Q: What does HSE06 hybrid DFT give for trigonal Be8Se7O [P3m1] (remark: doubtful: it includes the strain energy of another functional's geometry)?
A: The mixing enthalpy with respect to P63mc BeO and P63mc BeSe is 142.5 meV/atom.

Task: estimate the r²SCAN+D3(BJ) result for trigonal Be8SeO7 [P3m1] (remark: doubtful: it includes the strain energy of another functional's geometry).
Answer: mixing enthalpy with respect to P63mc BeO and P63mc BeSe 260.2 meV/atom